Within PET-OMat-S (machine-learned potential), AgNb2Ru3 [R-3m] is found to have a B0 of 214 GPa.
Within HSE06, SiC (carborundum) [P-6m2] (-1% strain applied along the [1-100] axis) is found to have a calculated direct band gap of 2.771 eV. Measurements on unstrained SiC (3C, F-43m) find a smallest direct gap of 6.0 eV (298 K).
Within PBE+D3(BJ), HfPtSe4 [P2/m] (ε_biax = -2% in the (100) plane) is found to have a calculated energy gap of 0.00 eV.
Within PBEsol, Ba2ZrTiO6 [P4/mmm] (+1% uniaxial strain along [001]) is found to have a calculated direct band gap of 1.996 eV.
Within revPBE+D3(BJ), ordered LiCl0.5Br0.5 [P3m1] (ε_biax = -1% in the (0001) plane) is found to have a calculated direct band gap of 5.521 eV.
CdMgO4Zn2 [Amm2] (ε_biax = +2.4% in the (001) plane) was studied in PBE, where its calculated energy gap equals 0.75 eV.
Within PET-OMat-S (machine-learned potential), RuW [P4/mmm] is found to have a minimum optical phonon frequency ω_min at the Γ point (imaginary modes negative) of 136.1 cm^-1.
Al4AsP2Sb [Cm] was studied in GFN1-xTB (tight binding), where its volume per atom equals 22.2 Å3/atom.